Computed values

crystal & symmetry & system & theory & remark & result & measured \\
\hline
barium bismuth telluride (Ba2Bi12Te21) & R-3, No. 148 & - & r2SCAN+rVV10 & - & volume 36.1 Å³/atom & - \\
Hf-Zr-Ni compound HfZr2Ni2 & C2/m, No. 12 & (20-3) face, no spin & r²SCAN & - & work function 3.31 eV & - \\
CaGeN2 & R-3m & - & an estimate of Ce³⁺'s light (r2SCAN+U ΔSCF and a learned potential's force constants, scaled to measurement) & - & estimated energy of Ce³⁺'s 5d-4f emission 1.46 eV & - \\
Ta-Os-Ir compound Ta5Os8Ir27 & P-6m2, No. 187 & - & r²SCAN & - & net moment 0.00 μB/atom & - \\
Mg2B3C3 & P63/mcm, No. 193 & face: (0 0 1) & r²SCAN & - & share of the equilibrium shape on {0001} 46 % & - \\
copper titanium tantalum oxide (CuTiTaO5) & C2/m, No. 12 & - & r²SCAN & - & volume 14.4 Å³/atom & - \\
rock-salt MgS & Fm-3m, No. 225 & point defect N(S) & r2SCAN, against HSE06's band edges & - & defect's donor level, below the conduction-band bottom 3.04 eV; height of N's acceptor level above the valence-band top 0.76 eV; defect's deepest level, from the nearer band edge 0.76 eV & - \\
BaCaLuSn2Se & Pmmn, No. 59 & - & r2SCAN+rVV10 & - & shear modulus 29 GPa; Young's modulus 74 GPa & - \\
Mg3In2Ge3Te9 & P3m1, No. 156 & - & r2SCAN+rVV10 & - & energy of formation -0.40 eV/atom & - \\
Ag2SiF6 & C2/m, No. 12 & - & the study of doping limits (r2SCAN, against HSE06's band edges) & - & n-type doping limit below the conduction-band bottom 1.65 eV & - \\
Ca-W-Ru-Os compound CaW4Ru45Os6 & P-6m2, No. 187 & - & r²SCAN & - & surface energy of the lowest termination of the easiest face 1.06 J/m²; work function of the lowest termination of the easiest face 1.95 eV & - \\
RbTaMoSeS3 & Pmm2, No. 25 & - & r2SCAN+rVV10 & - & bulk modulus 55 GPa & - \\
bismuth scandium chromium oxide (BiScCrO7) & P-3, No. 147 & - & HSE06 & - & calculated band gap 2.07 eV & - \\
Sr7Cd4As4Te5 & R-3m, No. 166 & point defect V(Te)[0], Te-rich & r2SCAN+rVV10 & - & defect formation energy 4.01 eV & - \\
Zn2GeSiAs4 & I-4, No. 82 & - & the study of doping limits (r2SCAN, against HSE06's band edges) & - & n-type doping limit below the conduction-band bottom 0.30 eV; p-type doping limit above the valence-band top -0.31 eV & - \\
KBi(BO3)2 & R-3, No. 148 & - & HSE06+D3 & - & calculated least direct gap 4.17 eV; calculated band gap with spin-orbit coupling 3.51 eV; density 4.68 g/cm³; energy above competing phases 74 meV/atom & - \\
nickel platinum phosphide (NiPtP4) & P21/c, No. 14 & - & r²SCAN & - & net moment 0.00 μB/atom & - \\
ThGe & I41md & - & HSE06 & - & calculated band gap 0.00 eV & - \\
nickel aluminum germanide (Ni4Al3Ge) & Im-3m, No. 229 & - & LDA & - & net moment 0.00 μB/atom & - \\
La2Pd3O9 & I23 & - & r²SCAN & - & bulk modulus 99 GPa & - \\
titanium mercury nitride (Ti2Hg2N) & R-3m, No. 166 & - & r²SCAN & - & net moment 0.00 μB/atom & - \\
Li2Si4O9 & Ccc2 & - & r2SCAN+rVV10 & - & density 2.47 g/cm³; energy above competing phases 10 meV/atom; cohesive energy 6.12 eV/atom & - \\
lithium neodymium selenide (LiNdSe2) & R-3m, No. 166 & point defect As(Se) & the study of a defect (r2SCAN+rVV10, against HSE06's band edges, with one trapped carrier's self-interaction removed) & - & defect's formation energy in mid-gap, under the growth that favours it 1.22 eV & - \\
CsPr3Ru4Ir4Sn2Si6 & P-4m2, No. 115 & - & r²SCAN & - & shear modulus 54 GPa; Young's modulus 133 GPa & - \\
FrAl2SbTe2 (001) & P-4m2, No. 115 & - & band alignment in G0W0 (on r2SCAN's bands) & - & ionisation energy by G0W0 2.65 eV; electron affinity by G0W0 at the most stable face 0.48 eV & - \\
RbClO4 & P-3m1, No. 164 & - & r2SCAN+rVV10 & - & density 2.57 g/cm³; energy above competing phases 89 meV/atom; cohesive energy 2.94 eV/atom & RbClO4 (orthorhombic, Pnma): density = 3.014 g/cm³ (single crystal) \\
potassium strontium manganese oxide (KSr5Mn6O18) & P63/mcm, No. 193 & point defect V(O)[0], O-rich & r2SCAN+U & - & defect formation energy 0.28 eV & - \\
samarium magnesium hafnium oxide (Sm2MgHfO6) & P21/c, No. 14 & (111) face, against: GaAs & r²SCAN & 4f levels left out & semilocal ionisation energy 6.92 eV; semilocal electron affinity 1.75 eV & - \\
Li-Ir-Al compound Li4Ir3Al5 & Imm2, No. 44 & point defect H(i) & r²SCAN & - & binding energy of one added H atom -0.13 eV; volume that one added H atom takes up 4.0 Å³; change of the cell's net moment with one H atom added 0.00 μB & - \\
scandium telluride (Sc2Te3) & Fddd, No. 70 & - & r²SCAN & - & net moment 0.00 μB/atom & - \\
Ta3B2C2 (0001) & R-3m, No. 166 & - & r²SCAN & - & surface energy 2.82 J/m2 & - \\
SmTc2Si2 & I4/mmm & (001) surface, another cut & r²SCAN & - & surface energy 1.64 J/m2 & - \\